Calculated properties

compound	functional	remark	result
zinc-doped InAs containing 47 mol% GaAs, with a dopant concentration of 10^16.1 cm⁻³, after growth in 10^−1 bar of hydrogen at 900 °C and anion share 0.2 followed by annealing at 400 °C	VASP (PBEsol)	-	log10 of the holes per cm³ 18.05; acceptor level 0.0181 eV; log10 of the solubility per cm³ 20.52; supersaturation -1.46 eV
gallium-doped silicon with a dopant concentration of 10^20.62 cm⁻³, grown at 900 °C under a hydrogen partial pressure of 10^−2.5 bar and subsequently annealed at 400 °C	VASP (PBEsol with hybrid band edges)	-	log10 of the holes per cm³ 20.51; log10 of the solubility per cm³ 19.47; supersaturation 0.537 eV
crystal of GaAs grown at anion share 0.7 and a temperature of 600 °C, with zinc doping of 10^18.05 per cm³	HSE (33% exact exchange) defect energies in mass action	-	log10 of the holes per cm³ 17.97; log10 of the solubility per cm³ 19.68; supersaturation -0.584 eV
magnesium-doped GaAs containing 50 mol% GaP, with a dopant concentration of 10^18.5 cm⁻³, after growth in 10^−2 bar of hydrogen at 1000 °C and anion share 0.85 followed by annealing at 500 °C	VASP (PBEsol with hybrid band edges)	-	log10 of the holes per cm³ 18.46; log10 of the solubility per cm³ 18.79; supersaturation -0.144 eV
crystal of InSe grown at anion share 0.85 and a temperature of 650 °C, with cadmium doping of 10^17.6 per cm³	our DFT code (r²SCAN)	-	log10 of the holes per cm³ 17.45; log10 of the solubility per cm³ 17.98; supersaturation -0.0887 eV
crystal of Cu₂O grown at anion share 1 and a temperature of 1100 °C, with nitrogen doping of 10^16 per cm³	VASP (PBEsol)	-	log10 of the holes per cm³ 20.81; acceptor level 0.145 eV; supersaturation -0.169 eV
aluminum-doped 4H-SiC with a doping concentration of 10^20.7 cm⁻³, annealed at 1250 °C after growth at 2200 °C, an anion share of 1 and a hydrogen pressure of 10^−4 bar	HSE06 defect energies in mass action	hydrogen from H2 or its compound with the anion, whichever gives it the lower chemical potential	log10 of the holes per cm³ 20.36; log10 of the solubility per cm³ 20.30; supersaturation 0.460 eV
SnSe–SnS mixed crystal with 20% SnS and Na impurities at a density of 10^18.8 cm⁻³ (growth conditions: 400 °C, anion share 1)	VASP (PBEsol with hybrid band edges)	-	log10 of the holes per cm³ 18.90; log10 of the compensating charge per cm³ 12.39; supersaturation -0.282 eV
(GaP)_(1−x)(GaAs)_x with x = 10% (Be doping 10^19.6 cm⁻³, Te co-doping 10^19.5 cm⁻³, growth temp. 1000 °C, anion share 0.45)	HSE (33% exact exchange) defect energies in mass action	-	log10 of the holes per cm³ 18.91
ZnSe grown in a hydrogen ambient (10^0 bar, 600 °C, anion share 0.04) with N at a doping level of 10^20.7 cm⁻³ and given a post-growth anneal at 600 °C	our DFT code (r²SCAN)	-	log10 of the holes per cm³ 20.58; log10 of the solubility per cm³ 19.41; supersaturation 0.224 eV
crystal of SnO grown at anion share 1 and a temperature of 400 °C, with sodium doping of 10^17 per cm³	VASP (PBEsol with hybrid band edges)	-	log10 of the holes per cm³ 17.00; acceptor level 0.0606 eV; supersaturation -0.175 eV
4H-SiC, doped with 10^17.6 cm⁻³ Al, grown at 2000 °C with anion share 0.5 and 10^−1 bar of hydrogen, annealed at 1200 °C	VASP (PBEsol with hybrid band edges)	hydrogen from H2 or its compound with the anion, whichever gives it the lower chemical potential	log10 of the holes per cm³ 15.58; acceptor level 0.354 eV; log10 of the compensating charge per cm³ 14.9; supersaturation -1.66 eV
crystal of ZnTe grown at anion share 0.3 and a temperature of 400 °C, with phosphorus doping of 10^20.2 per cm³	VASP (PBEsol)	-	log10 of the holes per cm³ 20.20; supersaturation 0.340 eV
GaAs–GaP mixed crystal with 50% GaP and Be impurities at a density of 10^19.9 cm⁻³ (growth conditions: 1000 °C, anion share 0.67)	our DFT code (r²SCAN)	-	log10 of the holes per cm³ 19.90; log10 of the compensating charge per cm³ 15.67; log10 of the solubility per cm³ 20.42; supersaturation -0.290 eV
GaAs grown in a hydrogen ambient (10^−3.5 bar, 1000 °C, anion share 0) with Ge at a doping level of 10^17.85 cm⁻³ and given a post-growth anneal at 350 °C	our DFT code (r²SCAN)	-	log10 of the holes per cm³ 18.08; acceptor level 0.0323 eV; log10 of the compensating charge per cm³ 12.89; supersaturation -1.14 eV
ZnTe with 11% ZnSe, doped with 10^20.35 cm⁻³ Li and 10^20.2 cm⁻³ Al, grown at 1000 °C with anion share 0.8	HSE (33% exact exchange) defect energies in mass action	-	log10 of the holes per cm³ 18.71